DFT results

monoclinic hafnium tantalum carbide Hf2Ta2C3 in C2/m, No. 12, (101)-oriented surface; r²SCAN; WF 3.80 eV
monoclinic titanium niobium carbide TiNb4C4 in C2/m, No. 12, (131)-oriented surface; r²SCAN; WF 3.42 eV
hexagonal intermetallic Mn3Pt in P6_3/mmc, No. 194, (10-13)-oriented surface; r²SCAN; WF 4.10 eV
orthorhombic iron cobalt boride FeCo2B in Pnma, No. 62, (120)-oriented surface; r²SCAN; WF 4.50 eV
Nb4V2Si5 in Ibam, (110) surface; r²SCAN; WF 4.97 eV
Mo3Se4 in R-3, (10-11) surface; r2SCAN+rVV10; WF 5.27 eV
BiCo2O6 in P-31m, (0001) surface; r²SCAN; WF 5.03 eV
Zr3O in R-3c, (11-26) surface; r²SCAN; WF 3.24 eV